When LaYS2 in R3m is calculated with DFT-HSE06 (remark: doubtful: it includes the strain energy of another functional's geometry), the formation energy is -2.25 eV per atom.
We ran rev-vdW-DF2 on orthorhombic Li2SbTe in Amm2 and found that its formation energy is -0.44 eV per atom.
We ran DFT-r2SCAN on InAl2P2Sb in P3m1 and found that its formation energy is -0.39 eV per atom.
We ran MS0 on tetragonal W2Ca3As6 in I4/mmm (remark: doubtful: it includes the strain energy of another functional's geometry) and found that its formation energy is -0.40 eV per atom.
When In3GaSb4 in R3m is calculated with LAK (remark: doubtful: it includes the strain energy of another functional's geometry), the formation energy is -0.29 eV per atom.
We ran SOGGA on LaYO3 in P-6m2 and found that its formation energy is -3.28 eV per atom.
When Hf4PtPd in P4/mmm is calculated with DFT (LDA), the formation energy is -0.66 eV per atom.
We ran r2SCAN+rVV10 on trigonal Al2NiPt3Y2 in P3m1 and found that its formation energy is -1.07 eV per atom.
When CaBeSe2 in I-42d is calculated with DFT-r2SCAN, the formation energy is -1.44 eV per atom.
We ran DFT-HSE06 on orthorhombic RhAlMo2 in Cmmm and found that its formation energy is -0.23 eV per atom.
When rhombohedral BiRbSTe in R3m is calculated with DFT-PBEsol, the formation energy is -0.70 eV per atom.
When orthorhombic SnCa2S4 in Pbam is calculated with vdW-DF-cx, the formation energy is -1.57 eV per atom.
When monoclinic Cs3Fr3H2Br4 in C2/m is calculated with r2SCAN+SOC (remark: doubtful: it includes the strain energy of another functional's geometry), the formation energy is -1.45 eV per atom.
We ran PET-OMAD-S (machine-learned potential) on MgZnSe2 in Pmn21 (remark: doubtful: it relaxed to a cell whose proportions differ from the given one's by over 8%) and found that its formation energy is -0.88 eV per atom.
When monoclinic VNbTaSi6 in P2 is calculated with PET-MAD-S 1.6 (machine-learned potential), the formation energy is -0.47 eV per atom.
When trigonal Ir2LaMgGe2 in P-3m1 is calculated with SCAN (remark: doubtful: it includes the strain energy of another functional's geometry), the formation energy is -0.82 eV per atom.
We ran DFT-r2SCAN on monoclinic InScK2O4 in P2/m and found that its formation energy is -2.40 eV per atom.
We ran rVV10 on monoclinic Re2WS2Se4 in Cm and found that its formation energy is -0.35 eV per atom.
When hexagonal InAuZr in P63mc is calculated with DFT-PBEsol, the formation energy is -0.50 eV per atom.
We ran DFT-PBEsol on orthorhombic ZnHg2CdS4 in Amm2 and found that its formation energy is -0.45 eV per atom.
When stannite-type MnCu2GeSe4 is calculated with PET-OMat-S (machine-learned potential), the formation energy is -0.30 eV per atom.
We ran optB88-vdW on orthorhombic Ni8La2SiGe in Immm (remark: doubtful: it includes the strain energy of another functional's geometry) and found that its formation energy is -0.46 eV per atom.
We ran DFT-r2SCAN on cubic Pt3Nb in Pm-3m and found that its formation energy is -0.56 eV per atom.
In experiments on Cu2O (Pn-3m), the formation enthalpy is -169 kJ/mol, or -0.584 eV/atom (298 K). We ran SevenNet-0 (machine-learned potential) on Cu2O in Pn-3m and found that its formation energy is -0.43 eV per atom.
In experiments on Bi2Ca3 (P-3m1), the formation enthalpy is -448 kJ/mol, or -0.928 eV/atom (La2O3 type (D5_2), 298 K). We ran DFT-HSE06 on trigonal Bi2Ca3 in P-3m1 (remark: doubtful: it relaxed to a cell whose proportions differ from the given one's by over 8%) and found that its formation energy is -0.98 eV per atom.
When trigonal In4N2PSb in P3m1 is calculated with PET-OMat-S (machine-learned potential), the formation energy is 0.16 eV per atom.
We ran SevenNet-l3i5+D3(BJ) (machine-learned potential) on rhombohedral GaBiSb2S6 in R3m and found that its formation energy is -0.43 eV per atom.
We ran LAK on cubic La4As in Pm-3m and found that its formation energy is -0.48 eV per atom.
We ran DFT-r2SCAN on triclinic Cd3ZnMg2Se4Te2 in P1 and found that its formation energy is -0.91 eV per atom.
We ran rev-vdW-DF2 on rhombohedral TaLaCa2O6 in R-3 (remark: doubtful: it includes the strain energy of another functional's geometry) and found that its formation energy is -3.33 eV per atom.
When orthorhombic GaZn2Rh6Hf3 in Immm is calculated with MACE-MPA-0 (machine-learned potential), the formation energy is -0.88 eV per atom.
When tetragonal Ga2InPAs2 in I-4m2 is calculated with DFT-r2SCAN, the formation energy is -0.42 eV per atom.